Relaxed structures from a DFT study of the gas-phase abstraction W((CH3)3CN)2(N(CH3)2)2 + OH → W((CH3)3CN)2(CH3NCH2)(N(CH3)2) + H2O

They can include metastable forms and fragments. Learned potentials proposed many of the starting structures.

The reactants' complex (12 C, 31 H, 4 N, 1 O and 1 W atoms, doublet), relaxed in ωB97X-D3(BJ):
49
pbc="F F F"
W -0.554 -0.798 -0.333
C -2.139 2.852 -1.467
H -2.062 3.932 -1.674
H -2.918 2.703 -0.702
H -2.465 2.341 -2.386
C -0.794 2.281 -0.992
C 0.277 2.5 -2.073
H 1.235 2.064 -1.749
H -0.019 2.005 -3.011
H 0.422 3.574 -2.274
C -0.36 2.963 0.314
H 0.611 2.564 0.643
H -0.264 4.053 0.179
H -1.094 2.776 1.113
N -0.925 0.864 -0.774
C 2.733 -1.995 1.875
H 2.043 -2.598 2.486
H 3.018 -2.592 0.995
H 3.641 -1.795 2.468
C 2.057 -0.686 1.438
C 1.651 0.133 2.673
H 2.537 0.415 3.265
H 1.126 1.049 2.366
H 0.977 -0.45 3.32
C 3.013 0.133 0.556
H 2.529 1.072 0.248
H 3.945 0.373 1.094
H 3.266 -0.432 -0.354
N 0.877 -0.996 0.674
C -0.48 -1.16 -3.318
H -1.165 -0.309 -3.201
H 0.274 -0.899 -4.088
H -1.067 -2.015 -3.714
N 0.157 -1.47 -2.055
C 1.161 -2.504 -2.179
H 0.723 -3.488 -2.448
H 1.893 -2.248 -2.97
H 1.7 -2.623 -1.229
C -1.685 -1.591 2.587
H -0.718 -2.102 2.515
H -1.797 -1.113 3.577
H -2.495 -2.335 2.473
N -1.807 -0.62 1.537
C -3.023 0.142 1.547
H -2.857 1.107 1.052
H -3.43 0.278 2.562
H -3.758 -0.418 0.937
O -2.023 -2.179 -0.368
H -1.967 -2.759 -1.133
